First-principles data

According to optB88-vdW//r²SCAN+rVV10, TiCl4 adsorbed on a full inhibitor layer of acetylacetone (enol) (bound by Hacac + NH2* → C5H7O2* + NH3; 3.4 per nm²) on a-Si$_{3}$N$_{4}$ with 4.3 NH$_{2}$/nm² and 4.3 NH/nm² (1.16 nm² cell) (remark: not checked against measurements; one patch of a glass that a learned potential made; the slab has a lower form) has a molecular adsorption energy (negative if bound) of -1.09 eV.

At the optB88-vdW//r²SCAN+rVV10 level, H2 adsorbed on amorphous SiO$_{2}$ (4.1 OH per nm²) with Ru(tmm)(CO)$_{3}$ chemisorbed as O-Ru(CO)$_{3}$(tmm·H)* via H transfer from O-H* to the tmm ligand (1.45 nm² cell) (remark: not checked against measurements; one patch of a glass that a learned potential made; the slab has a lower form) shows a molecular adsorption energy (negative if bound) of -0.13 eV.

According to optB88-vdW//r²SCAN+rVV10, tetrakis(dimethylamido)hafnium adsorbed on a full inhibitor layer of butanal (bound by butanal → C4H7O* + ½ H2; 4.0 per nm²), less one molecule per cell, on bare tungsten(110) (1.48 nm² cell) (remark: not checked against measurements) has a molecular adsorption energy (negative if bound) of -1.30 eV.

According to rev-vdW-DF2//r²SCAN+rVV10, bis(ethylcyclopentadienyl)ruthenium adsorbed on a full inhibitor layer of 3-hexyne (bound by hexyne → C6H9* + ½ H2; 3.2 per nm²), less one molecule per cell, on bare ruthenium(0001) (1.57 nm² cell) (remark: not checked against measurements) has a molecular adsorption energy (negative if bound) of -0.66 eV.

According to RPBE//r²SCAN+rVV10, trimethoxy(propyl)silane adsorbed on bare TiN(100) (1.16 nm² cell) (remark: not checked against measurements; crowded by its periodic images) has a molecular adsorption energy (negative if bound) of 0.46 eV.

According to HSE06-D3(BJ)//r²SCAN+rVV10, tricarbonyl(trimethylenemethane)ruthenium adsorbed on a full inhibitor layer of 3-hexyne (bound by hexyne + H* → C6H11*; 2.5 per nm²), less one molecule per cell, on amorphous HfO$_{2}$ film surface with an areal OH density of 6.7/nm² (1.19 nm² cell) (remark: not checked against measurements; one patch of a glass that a learned potential made) has a molecular adsorption energy (negative if bound) of -0.90 eV.